DFT (PBEsol) predicts that a (101)-oriented surface of CoNiSi4 [P4/mmm] (9.2-Å-thick slab) has a surface energy of 1.52 J/m².
DFT (PBE) predicts that NbW2Si6 [C2/m] has a density of states within about 0.2 eV of the Fermi level of 0.277 states/eV per atom.